Formula, Symmetry, System, Theory, Remark, Result, measured
ZnBi₂F₁₂, No. 2, "atomically thin sheet, thickness of 2 layers", r²SCAN+D3(BJ)+SOC, -, conduction band minimum below the vacuum level 7.94 eV, -
Cu₂SnCl₆, No. 146, "atomically thin sheet, 1 monolayer", rVV10, -, conduction band minimum below the vacuum level 5.72 eV, -
Ta6NbCo6, R-3m, -, r2SCAN, -, bulk modulus B 243 GPa, -
Fe4Rh5Zn, P4/mmm, "(101) surface, 11.6 Å film", HISS, -, net magnetization 1.86 Bohr magnetons per atom, -
TiV₄Mo₃, No. 123, "neutral Ti_V, 32-atom supercell, elemental reference states", r²SCAN+SOC, doubtful: it includes the strain energy of another functional's geometry, E_form 0.19 eV, -
Pt₂Cu, No. 63, "(001)-oriented surface, film thickness 3.9 Å", r²SCAN+SOC, -, surface formation energy 2.09 J m⁻², -
ErTiGe, No. 129, "(001)-oriented surface, film thickness 7.6 Å", SevenNet-l3i5 (machine-learned potential), -, surface formation energy 0.52 J m⁻², -
MgTi₄N₅, No. 71, -, PBEsol, -, volume 9.4 Å³/atom, -
Co₂Ag₂Cu, No. 12, "(001)-oriented surface, film thickness 11.0 Å", PBEsol, -, mean nearest-neighbour distance 2.457 angstrom; separation of the film's two opposite outermost atomic planes 9.853 angstrom; minimum interatomic distance 2.291 angstrom, -
AlN, No. 136, "(110)-oriented surface, film thickness 16.8 Å", PBEsol, -, IP 5.74 eV, "AlN (P63mc): ionisation energy 9.5 eV (air-exposed epitaxial film, unchanged after sputter and anneal, synchrotron ARUPS)"
CdS, No. 59, "(010)-oriented surface, film thickness 12.7 Å", LDA, -, conduction band minimum below the vacuum level 4.76 eV, CdS (P63mc): electron affinity 4.5 eV (approximate value)
NbAs, No. 109, "In_Nb, site fraction 1/18", r2SCAN, doubtful, energy of substitution 3.40 eV, -
AgBC₄N₄, No. 215, "F_C, site fraction 1/12", r2SCAN, doubtful, maximum local spin moment 0.912 μB, -
Sc₃Cu₃Se₄S₂, No. 8, -, HSE06, -, average distance from Se to its 3 nearest neighbors 2.524 angstrom; average distance from S to its 3 nearest neighbors 2.389 angstrom, -
CaPt₂In, No. 194, "(101̄0)-oriented surface, film thickness 3.9 Å", rev-vdW-DF2, doubtful, density of states N(E) averaged over approximately E_F ± 0.2 eV 0.610 states/eV per atom, -
Ca2Ag2BiSb, Pmc21, -, PBEsol0, -, calculated band gap 0.87 eV, -